Simulation summary

compound	symmetry	functional	result	measured
BaPt3P	P4mm	r2SCAN	density 12.82 g/cm³; energy above competing phases 42 meV/atom; cohesive energy 5.34 eV/atom; states at Fermi level 0.56 per eV per atom	-
TlPaO4	C2/c	r2SCAN	density 10.24 g/cm³; cohesive energy 5.85 eV/atom	-
SnSe	Pmn21	r2SCAN	density 5.55 g/cm³; energy above competing phases 39 meV/atom; cohesive energy 3.31 eV/atom	SnSe (Pnma): cohesive energy 619 kJ/mol, or 3.21 eV per atom (heats of formation); SnSe (orthorhombic distorted rock salt, Pnma): density 6.18 g/cm³ (300 K)
Li2CdAl	F-43m	PBEsol	density 3.85 g/cm³; states at Fermi level 0.25 per eV per atom	-
La2O2(C4O4)	C2/m	r2SCAN	density 4.34 g/cm³; energy above competing phases 306 meV/atom; cohesive energy 6.55 eV/atom	-
InTaS2	P-6m2	r2SCAN	density 7.14 g/cm³; energy above competing phases -36 meV/atom; cohesive energy 5.07 eV/atom; states at Fermi level 0.34 per eV per atom	-
Ba2Bi3	Immm	r²SCAN+rVV10	density 7.78 g/cm³; energy above competing phases -14 meV/atom; cohesive energy 3.37 eV/atom; states at Fermi level 0.45 per eV per atom	-
Ti2TcAg	P4/mmm	PBE	density 7.69 g/cm³; energy above competing phases 5 meV/atom; cohesive energy 5.27 eV/atom; states at Fermi level 1.11 per eV per atom	-
Ca2Rh3Sb	R-3m	r2SCAN	density 7.43 g/cm³; cohesive energy 4.53 eV/atom; states at Fermi level 0.52 per eV per atom	-
C40 TaSi2	P6222	r²SCAN+rVV10	density 9.16 g/cm³; energy above competing phases -122 meV/atom; cohesive energy 6.48 eV/atom; states at Fermi level 0.31 per eV per atom	density 9.14 g/cm³ (hexagonal, theoretical density)
Li2PtP	P6_3/mmc	r2SCAN	density 6.91 g/cm³; energy above competing phases 15 meV/atom; cohesive energy 3.85 eV/atom; states at Fermi level 0.33 per eV per atom	-
Li3Pt2Bi2	P-4m2	r²SCAN+rVV10	density 10.58 g/cm³; energy above competing phases 8 meV/atom; cohesive energy 3.68 eV/atom; states at Fermi level 0.37 per eV per atom	-
LaCuGeTe2Se	Cmcm	r²SCAN+rVV10	density 6.68 g/cm³; energy above competing phases 112 meV/atom; cohesive energy 4.22 eV/atom	-
NbRh2B2	Imm2	r2SCAN	density 9.40 g/cm³; energy above competing phases 20 meV/atom; cohesive energy 6.53 eV/atom; states at Fermi level 0.37 per eV per atom	-
dipotassium telluride	P-62m	r²SCAN+rVV10	density 2.86 g/cm³; cohesive energy 2.65 eV/atom	K2Te (Fm-3m): cohesive energy 2.52 eV per atom (heats of formation); K2Te (fluorite, Fm-3m): density 2.52 g/cm³ (pycnometric)
RbNbBr6	F-43m	r²SCAN+rVV10	density 3.87 g/cm³; cohesive energy 3.32 eV/atom	-